Calculated properties

Crystal; Symmetry; Case; Functional; Remark; Result
LaY2AlO6; R3, rhombohedral; -; PBEsol; -; me* 0.76 m_e
K2PdF6; P-3m1; neutral K vacancy, 27-atom cell, from the pure elements; r2SCAN; -; energy of formation 6.88 eV
ordered ZrSb0.5As0.25P0.25; P-3m1, trigonal; (11-20) slab, 9.6-Å-thick slab; PBEsol; -; surface energy per unit area 1.68 J/m^2
V4GeSe8; F-43m, cubic; Sb(Ge), 1/4 substitution; PBEsol; -; "DOS near EF (about ±0.4 eV) 0.539 states/eV per atom; spin polarisation near the Fermi level -9.92 %; total magnetic moment per cell 16.67 μ_B; maximum local spin moment 0.990 μ_B"
MgSc3Au2; Pmc2_1, orthorhombic; neutral V(Au) (next to 4 Mg and 5 Sc), 24-atom simulation cell, with respect to the elemental phases; PBEsol; -; energy of formation 2.56 eV
Rb2NbF2Br4; C2/m; (110) surface, 5.9 Å film; WC; doubtful: a missing or small moment may come from starting with too little spin, or none; DOS near EF (about ±0.2 eV) 0.578 states/eV per atom
FePd2Cu; -; (100) slab, ~8 Å thick ({110} of the parent tetragonal lattice), outermost Cu replaced by Ag; HSE06; -; calculated band gap 0.00 eV
TaPd6Bi; P4/mmm, tetragonal; -; r2SCAN; -; DOS near EF (about ±0.4 eV) 0.519 states/eV per atom
K2CdGeSe4; I-4, tetragonal; -; HISS; -; calculated smallest valence-to-conduction band gap at the same k-point 2.906 eV
Ti3WCo2; P4/mmm, tetragonal; -; PBEsol; -; K0 195 GPa
RuAl8; -; (100) slab, roughly 13 Å in thickness, a {110} face of the cubic parent, outermost aluminum substituted with gallium; HSE06; -; WF 4.13 eV
LaGa3; C2/m, monoclinic; -; r²SCAN+D4; -; calculated band gap 0.00 eV